First-principles data

We ran r2SCAN on a neutral vacant molybdenum site (site 2 of 2) in monoclinic Mo2WTaN4 (C2) (24-atom cell, from the pure elements) and found that its E_form is -1.56 eV. When trigonal ZnBeMgTe3 (P3m1) is calculated with MACE-MPA-0 (machine-learned potential) (remark: without LO-TO splitting), the highest phonon wavenumber at q = 0 (without LO–TO splitting) is 463 1/cm. We ran HSE06 on a sodium-for-bismuth substitution (site 2 of 2) in rhombohedral barium bismuth oxide (1 in 8) and found that its energy of substitution is 0.25 eV. When a gallium-for-gold substitution in tetragonal Au2Ca2Ba (I4/mmm) (1 in 10) is calculated with r2SCAN, the density of states within about 0.4 eV of the Fermi energy is 0.760 states/eV per atom.